O vacancy with added H and OH near the interface of amorphous SiO2 on monolayer MoS2, within non-crystalline SiO₂, 1.8 Å from interface no. 1 / r2SCAN+rVV10 (remark: one site in one model; this method missed its lab check) / Si-H bond length (charge state 0) 1.470 Å / harmonic Si-H stretch wavenumber (charge state 0) 2289 cm-1 / anharmonic Si-H stretch wavenumber (charge state 0) 2223 cm-1 / harmonic Si-D stretch wavenumber (charge state 0) 1647 cm-1 / anharmonic Si-D stretch wavenumber (charge state 0) 1612 cm-1